Calculated properties

tetragonal SrAu$_{4}$Ge$_{3}$ (#123) | r²SCAN | mean Bader basin volume V$_{Bader}$ of Sr 18.4 Å3 | mean Bader basin volume V$_{Bader}$ of Au 23.6 Å3 | mean Bader basin volume V$_{Bader}$ of Ge 17.7 Å3
tetragonal MnFeRh$_{14}$ (#123) | r²SCAN | mean Bader basin volume V$_{Bader}$ of Mn 9.8 Å3 | mean Bader basin volume V$_{Bader}$ of Fe 10.0 Å3 | mean Bader basin volume V$_{Bader}$ of Rh 14.2 Å3